DFT results

r2SCAN+SOC predicts that the (001) surface of Mg₈PdAu₂ intermetallic [Immm, orthorhombic] (6.2 Å thick) has a calculated band gap of 0.00 eV. DFT-HSE06 predicts that the (0001) surface of TaNi3 [P63/mmc] (8.5 Å film) has a calculated band gap of 0.00 eV.